Simulation summary

Crystal	Symmetry	Method	Theoretical VBM–CBM gap [eV]	observed
anti-NiAs-type niobium(III) nitride	-	PW91	0.00	NbN (phase not stated): band gap 0 eV (a metal, no gap)
scandium indium aluminum oxide ScInAl₂O₆	R3	HSE	5.20	-